Calculated properties

When lithium platinum antimonide (Li2PtSb) in F-43m is calculated with r2SCAN, the bulk modulus is 89 GPa. When cubic barium tin oxide is calculated with PBE, the bulk modulus is 134 GPa. As measured, it has a bulk modulus of 145.87 GPa (ceramic, 298 K, 95% dense, derived from measured E and G). When potassium beryllium phosphide (KBeP) in P6_3/mmc is calculated with r²SCAN+rVV10, the bulk modulus is 50 GPa. We ran r²SCAN+U on FeSbO4 (iron(III) antimonate) in I4_1md and found that its bulk modulus is 206 GPa. When Ni6AlSi2 in P-62m is calculated with PBE, the bulk modulus is 186 GPa. When silver barium yttrium telluride (AgBaYTe3) in Cmcm is calculated with r²SCAN+rVV10, the bulk modulus is 41 GPa. When potassium nickel beryllium arsenide (KNi4Be2As2) in P4/mmm is calculated with r2SCAN, the bulk modulus is 71 GPa. When LiF (lithium fluoride) in P6_3/mmc is calculated with r2SCAN, the bulk modulus is 77 GPa. When LiF (NaCl structure, Fm-3m) is measured, the bulk modulus is 67.1 GPa (298 K, adiabatic). When vanadium tungsten boride (VWB) in Pnma is calculated with r2SCAN, the bulk modulus is 307 GPa. We ran r²SCAN+rVV10 on HgB2O3F2 in C2 and found that its bulk modulus is 100 GPa. When tungsten molybdenum boride (WMo2B2) in Cmmm is calculated with r2SCAN, the bulk modulus is 326 GPa. We ran r2SCAN on strontium cadmium arsenide (SrCd2As2) in P-3m1 and found that its bulk modulus is 53 GPa.